First-principles data

AlB2N3 in P3m1, uniaxial strain ε = +1% along [11-20] / PBEsol on HSE06 bands with spin–orbit coupling / electron mobility at 300 K (mean over directions): 349.3 cm²/(V s) / electron mobility at 300 K (along the stress): 320.0 cm²/(V s) / electron mobility at 300 K (across the stress, on average): 364.0 cm²/(V s) / hole mobility at 300 K (mean over directions): 42.93 cm²/(V s) / hole mobility at 300 K (along the stress): 39.78 cm²/(V s) / hole mobility at 300 K (across the stress, on average): 44.51 cm²/(V s)